DFT results

Q: What does vdW-DF2 give for NaCdI3 (No. 148) (+2% biaxial strain in the (0001) plane, other dimensions held)?
A: The mean electron mass is 0.25 m_e.